Simulation summary

compound; method; remark; breaking Ni-C bond distance at the TS [angstrom]; ν‡ (magnitude of the imaginary frequency, fixed slab) [cm-1]; Bader charge on the adsorbate in the transition state (net) [e]; change in forward activation energy on including zero-point energy [eV]
reaction Ni(CH2CHCH)(Cp)* → Ni(Cp)* + CH2CHCH* on Al/Ni-terminated NiAl(110); rev-vdW-DF2; -; 2.38; 66; -1.53; -0.03
the reaction Ni(cyclo[CCHCHCHCH])(CH2CHCH2)* → Ni(CH2CHCH2)* + cyclo[CCHCHCHCH]* on Si-terminated NiSi2(111); rev-vdW-DF2; the barrier may be far too high, as the path may not begin at the reactant's lowest pose; 2.42; 105; -1.75; -0.04